Calculated properties

Calculations on trigonal YScAlN3 (P3m1) (-2% uniaxial strain along [0001]) with LAK yield a mean atomic volume of 11.5 A^3/atom. With DFT-HSE06, we obtain for orthorhombic RuGa2 (Fddd) (at 3 GPa) a calculated minimum direct band gap of 1.556 eV.